amorphous indium gallium zinc oxide with an atomic ratio of In:Ga:Zn = 1:3:2, O atom (bonded to 2 Ga and 1 Zn; 2.62 Å from the defect) at an O vacancy (charge 0; the missing O was bonded to 1 In, 1 Ga and 2 Zn; nearest metals Ga at 1.4 Å, Zn at 1.4 Å, In at 2.5 Å, Zn at 2.7 Å and Zn at 3.4 Å) | LAK on r2SCAN geometries (remark: such values missed their lab check; a learned potential made the glass) | ¹⁷O quadrupolar coupling constant C_Q: 4.12 MHz
amorphous indium gallium zinc oxide with an atomic ratio of In:Ga:Zn = 4:1:1, O atom (bonded to 1 In, 1 Ga and 1 Zn at 1.84 to 2.15 Å), quenched structure 4, no defects | LAK on r2SCAN geometries (remark: such values missed their lab check; a learned potential made the glass) | ¹⁷O quadrupolar coupling constant C_Q: 5.91 MHz
amorphous indium-zinc oxide (1:3 In:Zn), O atom (bonded to 2 In and 2 Zn at 1.96 to 2.31 Å), quenched structure 1, no defects | LAK on r2SCAN geometries (remark: such values missed their lab check; a learned potential made the glass) | ¹⁷O quadrupolar coupling constant C_Q: -1.43 MHz
amorphous indium gallium zinc oxide with an atomic ratio of In:Ga:Zn = 2:2:1, O atom (bonded to 2 In, 1 Ga and 1 Zn; 3.01 Å from the defect) at interstitial H (charge -1; as H on metal; nearest metals In at 1.9 Å, In at 2.0 Å, Ga at 2.8 Å, Ga at 3.0 Å and In at 3.3 Å) | HSE06 on r2SCAN geometries (remark: such values missed their lab check; a learned potential made the glass; usually not the lowest form at this charge) | ¹⁷O quadrupolar coupling constant C_Q: -1.86 MHz
amorphous In2O3, O atom (bonded to 3 In; 2.02 Å from the defect) at an O vacancy holding two H (charge +2; as one H on metal and a hydroxyl; the missing O was bonded to 4 In; nearest metals In at 2.0 Å, In at 2.1 Å, In at 2.7 Å, In at 2.8 Å and In at 3.8 Å) | LAK on r2SCAN geometries (remark: such values missed their lab check; a learned potential made the glass) | ¹⁷O quadrupolar coupling constant C_Q: 4.47 MHz
amorphous InGaZnO4 of low density (4.75 g/cm³), O atom (bonded to 1 In, 1 Ga and 1 Zn; 3.86 Å from the defect) at an O vacancy (charge +2; the missing O was bonded to 1 In, 1 Ga and 1 Zn; nearest metals Zn at 2.3 Å, In at 3.3 Å, Ga at 3.3 Å and In at 3.6 Å) | HSE06 on r2SCAN geometries (remark: such values missed their lab check; a learned potential made the glass) | ¹⁷O quadrupolar coupling constant C_Q: -6.48 MHz
amorphous In-Ga-Zn oxide (In:Ga:Zn = 5:1:3), O atom (bonded to 1 In, 1 Ga and 1 Zn; 3.71 Å from the defect) at interstitial H (charge -1; as a hydroxyl; nearest metals Ga at 2.4 Å, Ga at 2.5 Å, In at 2.6 Å, Zn at 3.0 Å and In at 3.1 Å) | LAK on r2SCAN geometries (remark: such values missed their lab check; a learned potential made the glass; it may ionize in a larger cell; metals trap two of the electrons, and in HSE06 such forms are almost never as stable as charge +1; includes a lasting rearrangement of the glass) | ¹⁷O quadrupolar coupling constant C_Q: 3.90 MHz
amorphous indium-gallium oxide (2:1 In:Ga), O atom (bonded to 3 In and 1 Ga at 2.13 to 2.23 Å), quenched structure 2, no defects | LAK on r2SCAN geometries (remark: such values missed their lab check; a learned potential made the glass) | ¹⁷O quadrupolar coupling constant C_Q: 2.47 MHz
amorphous Ga-Zn oxide (Ga:Zn = 5:1), O atom (bonded to 3 Ga; 2.79 Å from the defect) at an O vacancy holding one H (charge +1; as H on metal; the missing O was bonded to 3 Ga; nearest metals Ga at 1.7 Å, Ga at 1.8 Å, Ga at 2.2 Å, Ga at 3.5 Å and Ga at 3.5 Å) | r2SCAN (remark: such values missed their lab check; a learned potential made the glass) | ¹⁷O quadrupolar coupling constant C_Q: 4.89 MHz | quadrupolar asymmetry parameter ηQ: 0.27
amorphous indium-zinc oxide (1:1 In:Zn), O atom (bonded to 3 In and 1 Zn; 3.76 Å from the defect) at interstitial H (charge -1; as H on metal; nearest metals In at 1.8 Å, Zn at 2.3 Å, Zn at 2.6 Å, Zn at 2.7 Å and In at 3.2 Å) | r2SCAN (remark: such values missed their lab check; a learned potential made the glass; usually not the lowest form at this charge) | ¹⁷O quadrupolar coupling constant C_Q: 3.93 MHz | quadrupolar asymmetry parameter ηQ: 0.63
amorphous In-Ga-Zn oxide (In:Ga:Zn = 2:1:2), O atom (bonded to 3 In and 1 Zn; to 2 In and 1 Zn without the defect; 3.89 Å from the defect) at an O vacancy holding one H (charge +1; as H on metal; the missing O was bonded to 1 In and 2 Ga; nearest metals Ga at 2.1 Å, Ga at 2.4 Å, In at 2.7 Å, Zn at 3.2 Å and Zn at 3.2 Å) | LAK on r2SCAN geometries (remark: such values missed their lab check; a learned potential made the glass) | ¹⁷O quadrupolar coupling constant C_Q: -1.57 MHz
amorphous indium gallium zinc oxide with an atomic ratio of In:Ga:Zn = 4:2:3, O atom (bonded to 2 In and 2 Zn; 3.67 Å from the defect) at an O vacancy (charge 0; the missing O was bonded to 3 In and 1 Zn; nearest metals In at 1.8 Å, Zn at 1.8 Å, In at 2.5 Å, In at 3.1 Å and Zn at 3.6 Å) | LAK on r2SCAN geometries (remark: such values missed their lab check; a learned potential made the glass) | ¹⁷O quadrupolar coupling constant C_Q: 2.52 MHz